Simulation summary

monoclinic NaV(AsO₄)(CO₃) (P2₁) was studied in r²SCAN+U, where its mean Bader charge (Na) equals 0.91 e, its mean Bader charge (V) equals 2.26 e, its mean Bader charge (C) equals 2.34 e, its mean Bader charge (As) equals 2.88 e and its mean Bader charge (O) equals -1.20 e.